{"formula": "InGeSb", "sg": "R3m", "xc": "SOGGA", "cell volume per atom [Å³ per atom]": 24.9}
{"formula": "InNiSc₂O₆", "sg": "No. 146", "xc": "r2SCAN", "net magnetization [μ_B/atom]": 0.10}
{"formula": "FeMoSc", "sg": "No. 74", "xc": "optPBE-vdW", "mean density of states in a window of roughly ±0.2 eV centred on E_F [states/eV per atom]": 0.861, "spin polarization near the Fermi level [%]": -13.37, "largest local magnetic moment (spin contribution) [μ_B]": 0.911}
{"formula": "yuanjiangite (AuSn)", "experiment": "formation enthalpy = -30.5 kJ/mol (hexagonal, 298 K)", "xc": "PET-OMat-S (machine-learned potential)", "formation energy from the elements [eV atom⁻¹]": -0.21}